IrO2 (space group P42/mnm, No. 136), one excess Sn atom, occupying an Ir site after displacing its Ir atom | DFT-r2SCAN | net Bader charge of tin 2.59 e | atomic magnetic moment of tin 0 Bohr magnetons | relaxation volume ΔV_rel 18.0 Å3 | closest Sn-O contact 1.96 angstrom